First-principles data

Crystal; Space group; Functional; Result
monoclinic ZnCdO₂; Cm, monoclinic; r2SCAN meta-GGA; "density-of-states mass of conduction electrons 0.12 m_e; effective conduction band density of states (300 K) 9.9e+17 cm⁻³; energy offset of the second conduction band from the first 4.50 eV; mh* 1.5 m_e; density of states effective mass of holes 2.8 m_e; valence-band effective DOS at 300 K 1.2e+20 cm⁻³"
triclinic C₁₀H₁₀Cl₁₀Cu₃N₂; P1̄, triclinic; r2SCAN+rVV10; "density-of-states mass of conduction electrons 14 m_e; effective conduction band density of states (300 K) 1.4e+21 cm⁻³; energy separation to the next conduction band of the same spin 0.22 eV; opposite-spin CB edge relative to the overall CB minimum 0.21 eV; density of states effective mass of holes 11 m_e; valence-band effective DOS at 300 K 8.8e+20 cm⁻³"